{"formula": "ScTiRh2", "sg": "P4/mmm", "xc": "vdW-DF-cx", "calculated band gap [eV]": 0.00}
{"formula": "ScCrFe2C", "sg": "P4/mmm", "xc": "HSE06 hybrid DFT", "calculated band gap [eV]": 0.00}